Calculated properties

Q: What does GGA-PBE give for Ga2Al2As3Sb (R3m, #160)?
A: The a-axis lattice constant is 4.151 Å, the lattice parameter c is 40.68 Å, the calculated density is 4.430 g cm⁻³, the mean nearest-neighbour distance is 2.508 Å and the minimum interatomic distance is 2.479 Å.

Task: estimate the GGA-PBEsol result for Al2InGa9N12 (Cm, #8).
Answer: direction-averaged hole mass m_h (harmonic mean) 0.451 m0 and ΔH_mix relative to InGa3N4 (Cm) and AlGa3N4 (Cm) -7.328 meV/atom